optB88-vdW gives S_Te in 1T-PdTe₂ (site fraction 1/36) (remark: doubtful: it includes the strain energy of another functional's geometry) a ΔE_sub of 0.04 eV.
HSE06+D3(BJ) predicts that Te_Se (next to 2 Ir and 1 Ni) in monoclinic IrNiSe₄ (C2/m) (site fraction 1/24) has a ΔE_sub of 0.19 eV.
PET-OMat-S (machine-learned potential) predicts that Si_Al in B20 PtAl (site fraction 1/16) has a ΔE_sub of 0.99 eV.
AM05 gives H_O in alpha-Ga₂O₃ (site fraction 1/24) (remark: doubtful: it includes the strain energy of another functional's geometry) a ΔE_sub of 5.06 eV.
r2SCAN+D3(BJ)-ATM gives Mo_W (next to 8 V and 6 W) in tetragonal TaV₂W₃ (P4/mmm) (site fraction 1/12) a ΔE_sub of -0.04 eV.
MACE-MPA-0 (machine-learned potential) predicts that Si_Ge (9-fold site) in orthorhombic Zr₅Ge₃ (Fmmm) (site fraction 1/12) has a ΔE_sub of -0.15 eV.
PET-OMAD-S (machine-learned potential) predicts that As_Te (site 3 of 3) in a sheet of HfZr₂Se₃Te₃ (site fraction 1/9) has a ΔE_sub of 0.91 eV.
DFT (PBEsol) predicts that Sn_Si in tetragonal Hf₃Si₂ (P4/mbm) (site fraction 1/12) has a ΔE_sub of 1.59 eV.
HSE06 hybrid DFT predicts that N substituting for S (site 2 of 2) in BaHf4S8 (R-3m) (1 in 16) (remark: doubtful: it includes the strain energy of another functional's geometry) has a ΔE_sub of 0.19 eV.
DFT (PBEsol) predicts that Cr_Rh in L12 TaRh₃ (site fraction 1/24) has a ΔE_sub of 1.18 eV.
r2SCAN meta-GGA gives Se substituting for S (site 1 of 2) in BaCu2SnS4 (P3121) (1 in 12) a ΔE_sub of 0.26 eV.
MS-PBEl predicts that Ag_Tl in orthorhombic Li₂Tl (Cmcm) (site fraction 1/12) (remark: doubtful: it includes the strain energy of another functional's geometry) has a ΔE_sub of 0.36 eV.
AM05 gives Al substituting for Zn in Sr2ZnO3 (C2/c) (1 in 4) (remark: doubtful: it includes the strain energy of another functional's geometry) a ΔE_sub of -1.81 eV.
LAK predicts that Sn_Al (site 1 of 2) in tetragonal ordered AlAs₀.₂₅Sb₀.₇₅ (I-42m) (site fraction 1/16) (remark: doubtful: it includes the strain energy of another functional's geometry) has a ΔE_sub of 1.38 eV.
HSE06 hybrid DFT gives Se_Te in rhombohedral ordered YTe₀.₅S₀.₅ (R3m) (site fraction 1/13) (remark: doubtful: it includes the strain energy of another functional's geometry) a ΔE_sub of -0.62 eV.
r2SCAN+SOC predicts that Cd_In in hexagonal Sc₃Ru₂In₃ (P-62m) (site fraction 1/9) has a ΔE_sub of 0.38 eV.